DFT results

| compound | space group | functional | result |
|---|---|---|---|
| Zr2CoGe2 | C2/m | r2SCAN | mean Bader effective charge QB of Zr 1.42 e; mean Bader effective charge QB of Co -0.51 e; mean Bader effective charge QB of Ge -1.16 e |
| V5TiC3 | C2/m | r2SCAN | mean Bader effective charge QB of Ti 1.41 e; mean Bader effective charge QB of V 0.98 e; mean Bader effective charge QB of C -2.10 e |
| Sr6N3H2I | P-3m1 | r2SCAN | mean Bader effective charge QB of Sr 1.41 e; mean Bader effective charge QB of N -2.00 e; mean Bader effective charge QB of H -0.81 e; mean Bader effective charge QB of I -0.81 e |
| TmRuGe | Pnma | r2SCAN | mean Bader effective charge QB of Tm 1.56 e; mean Bader effective charge QB of Ru -1.03 e; mean Bader effective charge QB of Ge -0.53 e |
| Ac2FeSnO6 | P21/c | r2SCAN+U | mean Bader effective charge QB of Fe 1.46 e; mean Bader effective charge QB of Ac 2.28 e; mean Bader effective charge QB of Sn 2.50 e; mean Bader effective charge QB of O -1.42 e |
| HgTl2Ge2Cl6 | P-1 | r2SCAN+rVV10 | mean Bader effective charge QB of Tl 0.75 e; mean Bader effective charge QB of Hg 0.02 e; mean Bader effective charge QB of Ge 1.12 e; mean Bader effective charge QB of Cl -0.62 e |
| La4Au3Sb8 | P-4m2 | r2SCAN+rVV10 | mean Bader effective charge QB of La 1.53 e; mean Bader effective charge QB of Au -0.70 e; mean Bader effective charge QB of Sb -0.50 e |
| Al2CoO4 | P3m1 | r2SCAN+U | mean Bader effective charge QB of Co 1.36 e; mean Bader effective charge QB of Al 2.58 e; mean Bader effective charge QB of O -1.63 e |
| SnPt4Ca | F-43m | r2SCAN | mean Bader effective charge QB of Ca 1.43 e; mean Bader effective charge QB of Pt -0.54 e; mean Bader effective charge QB of Sn 0.75 e |
| Pd4ZrSc5 | P4/mmm | r2SCAN | mean Bader effective charge QB of Sc 1.49 e; mean Bader effective charge QB of Zr -0.82 e; mean Bader effective charge QB of Pd -1.65 e |
| V3Ni2Pd2As4 | Pm | r2SCAN | mean Bader effective charge QB of V 1.17 e; mean Bader effective charge QB of Ni -0.12 e; mean Bader effective charge QB of Pd -0.41 e; mean Bader effective charge QB of As -0.61 e |
| InCsH | R-3m | r2SCAN+rVV10 | mean Bader effective charge QB of Cs 0.71 e; mean Bader effective charge QB of In -0.13 e; mean Bader effective charge QB of H -0.58 e |
| OsPbAg2Cl8 | P2/m | r2SCAN+rVV10 | mean Bader effective charge QB of Ag 0.62 e; mean Bader effective charge QB of Pb 1.35 e; mean Bader effective charge QB of Os 1.46 e; mean Bader effective charge QB of Cl -0.51 e |
| GaMg3Ca | P2_1/m | r2SCAN | mean Bader effective charge QB of Ca 1.29 e; mean Bader effective charge QB of Mg 0.72 e; mean Bader effective charge QB of Ga -3.46 e |
| AgCs3Se2 | R-3c | r2SCAN+rVV10 | mean Bader effective charge QB of Cs 0.76 e; mean Bader effective charge QB of Ag 0.00 e; mean Bader effective charge QB of Se -1.15 e |
| Bi3SnPd4Ba2 | P-4m2 | r2SCAN+rVV10 | mean Bader effective charge QB of Ba 1.28 e; mean Bader effective charge QB of Pd -0.66 e; mean Bader effective charge QB of Sn 0.16 e; mean Bader effective charge QB of Bi -0.03 e |
| Ga2Mg5As6 | Pbam | r2SCAN | mean Bader effective charge QB of Mg 1.64 e; mean Bader effective charge QB of Ga 0.66 e; mean Bader effective charge QB of As -1.59 e |
| Bi2WTi4 | I4/mcm | r2SCAN | mean Bader effective charge QB of Ti 1.11 e; mean Bader effective charge QB of W -1.99 e; mean Bader effective charge QB of Bi -1.22 e |
| PaLaSr2O6 | P2_1/c | r2SCAN | mean Bader effective charge QB of Sr 1.61 e; mean Bader effective charge QB of La 2.12 e; mean Bader effective charge QB of Pa 2.89 e; mean Bader effective charge QB of O -1.37 e |
| In7Ir5 | I4mm | r2SCAN | mean Bader effective charge QB of Ir -0.96 e; mean Bader effective charge QB of In 0.68 e |
| Sr2AlHO3 | I4mm | r2SCAN | mean Bader effective charge QB of Sr 1.55 e; mean Bader effective charge QB of Al 2.56 e; mean Bader effective charge QB of O -1.63 e; mean Bader effective charge QB of H -0.75 e |
| C4H5N3 | Cmc2_1 | r2SCAN+rVV10 | mean Bader effective charge QB of C 0.71 e; mean Bader effective charge QB of H 0.18 e; mean Bader effective charge QB of N -1.25 e |
| NiNbFr2S4 | Fddd | r2SCAN+rVV10 | mean Bader effective charge QB of Fr 0.83 e; mean Bader effective charge QB of Ni 0.52 e; mean Bader effective charge QB of Nb 1.80 e; mean Bader effective charge QB of S -1.00 e |
| Pd5Se8 | F-43m | r2SCAN | mean Bader effective charge QB of Pd 0.28 e; mean Bader effective charge QB of Se -0.17 e |